{"compound": "the L10 TiAl(101) / 7.2 O atoms per nm² / L10 TiAl(101) junction", "system": "listed from the bottom up, close-packed rows parallel, the two leads aligned", "method": "r2SCAN", "remark": "this method missed its lab check; an idealized interface", "W_sep,min [J/m^2]": 1.99}